With PBEsol ΔSCF on r2SCAN+rVV10 geometries, we obtain for a surface Ru atom (bonded to H and 9 Ru, and to C of the adsorbate; level with the adsorbate-free surface's top heavy atom; one of 3 alike) beside reacted RuCp2 (split into C10H9Ru (on Ru) and H (on Ru)) on bare (0001)-oriented ruthenium surface (adsorbed at an areal density of 0.99/nm²) (remark: its lab check passed, but had no case like this; other products may be lower) a Ru 3d5/2 BE (vs. E_F, one-point calibration to experiment) of 279.81 eV and a ΔBE(Ru 3d5/2) vs. the substrate peak of -0.18 eV.
Calculations on an In atom (with a share of the trapped electrons; neighbours O at 2.09, 2.21, 2.28 and 2.36 Å; nearest metal Zn at 2.52 Å; 2.92 Å from the defect) at interstitial H (charge -1; as a hydroxyl; nearest metals Zn at 2.6 Å, Ga at 2.7 Å, In at 2.7 Å, Zn at 2.8 Å and Ga at 2.8 Å) in amorphous InGaZnO4 (a-InGaZnO4) with HSE06 ΔSCF on r2SCAN geometries (remark: not checked against measurements; a learned potential made the glass; metals trap two of the electrons, and in HSE06 such forms are almost never as stable as charge +1; without the cell's charged background, about 0.2 eV higher per unit of positive charge) yield a ΔE_B(In 3d) with respect to the pristine-film In average of -0.32 eV.